| compound | space group | case | theory | result |
|---|---|---|---|---|
| Ni₂SSe₃ | C2/m | - | r2SCAN+D3(BJ) | volume per atom 17.2 Å³ per atom |
| GaAl3B2As6 | P3m1 | C substituting for As (site 6 of 6), 1 in 18 | HSE06 | calculated max. energy gap near E_F 1.017 eV; calculated E_LUMO − E_HOMO 0.000 eV |